Computed values

formula; symmetry; case; functional; remark; result
α-quartz SiO2; -; V_O–C_Si center, total magnetization (μB): 0 for q = +2, 1 for q = +1, metastable minimum for q = +2; DD-r²SCAN; "one charge is never the lowest (negative U); other motions may carry the capture; the carrier changes its orbital on the way; one vibration describes it poorly; such barriers missed their lab check, and real ones can be far lower"; activation barrier for capture of an electron at charge +2, Marcus model 0.90 eV
diamond cubic Si; Fd-3m; Te_Si–Pt_Si center, total magnetic moment 1 μB for q = +1 and 0 μB for q = 0; hybrid DFT (HSE06); "the spin is unsure; such barriers missed their lab check, and real ones can be far lower"; "activation barrier for capture of an electron at charge +1, Marcus model 0.17 eV; non-radiative hole-capture barrier by Marcus theory, starting from charge state 0 0.28 eV"